[PBEsol] zirconium platinum silicide Zr2PtSi2 (space group No. 127), platinum-site gold (AuPt), 1 of 6 replaced: substitution energy = 1.4 eV
[HSE06] Ba-Pt-Ga compound BaPt2Ga2 (space group No. 139), barium-site strontium (SrBa), 1 of 5 replaced (remark: doubtful: it includes the strain energy of another functional's geometry): substitution energy = -0.2 eV
[r²SCAN] calcium platinum gallium silicide CaPt2GaSi (space group No. 67), platinum-site iron (FePt) (5-fold site), 1 of 12 replaced: substitution energy = 2.7 eV
[PET-OMat-S (machine-learned potential)] AlAs4In5N2 (space group No. 156), arsenic-site tin (SnAs) (site 1 of 4), 1 of 12 replaced: substitution energy = 1.2 eV
[PBEsol] RhPtGe (space group F-43m), Co substituting for Rh, 1 in 8: substitution energy = 0.9 eV
[HSE06] η2-AlCu, copper-site palladium (PdCu) (site 2 of 3), 1 of 15 replaced: substitution energy = -1.6 eV
[SCAN+rVV10] Cu2GeO4 (space group No. 15), copper-site gold (AuCu), 1 of 8 replaced (remark: doubtful: it includes the strain energy of another functional's geometry): substitution energy = 2.9 eV
[r2SCAN+rVV10] beta-Si2W, silicon-site cobalt (CoSi), 1 of 18 replaced: substitution energy = 0.4 eV
[MS-PBEl] scandium iridium oxide Sc2IrO6 (space group No. 136), scandium-site strontium (SrSc), 1 of 8 replaced (remark: doubtful: it includes the strain energy of another functional's geometry): substitution energy = 4.1 eV
[mBEEF] gallium aluminum antimonide Ga5AlSb6 (space group No. 25), gallium-site zinc (ZnGa) (site 2 of 3), 1 of 10 replaced (remark: doubtful: it includes the strain energy of another functional's geometry): substitution energy = 0.5 eV
[HSE06] copper gallium aluminum selenide Cu4Ga3AlSe8 (space group No. 1), selenium-site phosphorus (PSe) (site 4 of 8), 1 of 16 replaced (remark: doubtful: it includes the strain energy of another functional's geometry): substitution energy = 1.6 eV
[PBEsol] Mg3Y3Ir2Al (space group P31m), Co substituting for Ir, 1 in 6: substitution energy = 1.7 eV